Task: estimate the HISS result for an N dangling bond (backed by two Si) near the interface of SiO2 on Si3N4 (4.9 Å into the amorphous Si3N4 from interface 1, total charge +1, reaction: N-H → bare N + H on a nearby anion) (remark: one path at one site in one model; may include a change elsewhere in the stack; the products have a lower arrangement; not checked against measurements).
Answer: energy of the final state relative to the neutral passivated site alone and a hole at the valence edge of amorphous Si3N4 1.00 eV